Calculated properties

RPBE gives Mo self-diffusion along the Σ3 (112)[1-10] symmetric tilt grain boundary in bcc Mo (remark: the same calculation in r2SCAN missed its lab check) an Evf of Mo of 2.46 eV and a formation energy of the Mo self-interstitial atom (SIA) of 4.98 eV.